Computed values

Ge (space group Fd-3m), Ge knock-on, PKA coordinated by 4 Ge, 144-atom supercell, 0 K, recoil direction [-1 0.19 0], 47° from the direction to a bonded neighbor, impact parameter 1.5 Å with the Ge atom 4.5 Å ahead, single trajectory, PKA energy 20.6 eV by r²SCAN molecular dynamics -> number of surviving Ge vacancies 1, number of displaced atoms remaining (interstitial, off-site or antisite) 1, number of replacement atoms (excluding antisites) 3, distance between the initial and final positions of the primary knock-on atom (PKA) 5.4 Å